Calculated properties

1. Pt7In (space group Fm-3m): r2SCAN (remark: doubtful) average DOS within approximately ±0.2 eV of the Fermi level 1.044 states/eV per atom
2. Mo2GaC MAX phase: LDA average DOS within approximately ±0.2 eV of the Fermi level 0.574 states/eV per atom
3. cubic CrRh3 (space group Pm-3m, #221): PBEsol average DOS within approximately ±0.2 eV of the Fermi level 0.912 states/eV per atom, ⟨vF⟩ 4.753 10⁵ m/s, spin polarisation in the vicinity of the Fermi level 39.76 %, maximum site-projected spin moment 1.662 μB
4. cubic BaAl (space group Pm-3m, #221), on the lattice of BaMg: r2SCAN average DOS within approximately ±0.2 eV of the Fermi level 0.835 states/eV per atom, ⟨vF⟩ 5.271 10⁵ m/s
5. MoSi2-type Au2Al, +1.6% uniaxial strain along [110]: r2SCAN average DOS within approximately ±0.2 eV of the Fermi level 0.231 states/eV per atom, ⟨vF⟩ 12.15 10⁵ m/s, energy difference ΔE with respect to the unstrained lattice 1.392 meV atom⁻¹, σ_uniaxial (tensile > 0) 1.581 GPa
6. Mo4ZnInC2 (space group P-6m2): PBEsol average DOS within approximately ±0.2 eV of the Fermi level 0.564 states/eV per atom, Hill shear modulus 103.2 GPa, isotropic Young's modulus in the Voigt–Reuss–Hill (VRH) scheme 262.8 GPa, elastic constant C11 326.6 GPa, elastic constant C12 97.81 GPa, elastic constant C13 149.6 GPa
7. tetragonal CoPtSi4 (space group P4/mmm, #123), at 9 GPa: BEEF-vdW average DOS within approximately ±0.2 eV of the Fermi level 0.208 states/eV per atom
8. tetragonal MnAgZnIn (space group P4mm, #99): LDA (remark: doubtful: it relaxed to a cell whose proportions differ from the given one's by over 8%) average DOS within approximately ±0.2 eV of the Fermi level 0.456 states/eV per atom, ⟨vF⟩ 3.929 10⁵ m/s, spin polarisation in the vicinity of the Fermi level -21.73 %, maximum site-projected spin moment 2.268 μB
9. PtAl2 (space group Pnnm), on the lattice of PtSi2: r2SCAN average DOS within approximately ±0.2 eV of the Fermi level 0.363 states/eV per atom
10. B2 CoGa (space group Pm-3m): LDA average DOS within approximately ±0.2 eV of the Fermi level 0.676 states/eV per atom, ⟨vF⟩ 2.623 10⁵ m/s
11. VCu3 (space group Fm-3m): LDA average DOS within approximately ±0.2 eV of the Fermi level 0.556 states/eV per atom, ⟨vF⟩ 2.780 10⁵ m/s
12. CaZnSi2 (space group R-3m): AM05 (remark: doubtful) average DOS within approximately ±0.2 eV of the Fermi level 0.378 states/eV per atom
13. Ag8CuNi (space group Cmmm): PBEsol average DOS within approximately ±0.2 eV of the Fermi level 0.314 states/eV per atom
14. cubic ordered Zr0.5Hf0.5Ru (space group Fm-3m, #225): SCAN average DOS within approximately ±0.2 eV of the Fermi level 0.177 states/eV per atom, ⟨vF⟩ 4.671 10⁵ m/s
15. Cu2AgB (space group R3m), on the lattice of Pd2AgB: r2SCAN+SOC average DOS within approximately ±0.2 eV of the Fermi level 0.340 states/eV per atom, ⟨vF⟩ 7.077 10⁵ m/s
16. orthorhombic Hf2ZrN (space group Immm, #71): PBEsol+SOC average DOS within approximately ±0.2 eV of the Fermi level 0.698 states/eV per atom